* Ga2Se3S2 (Cm): PBEsol formation energy from the elements -0.4 eV per atom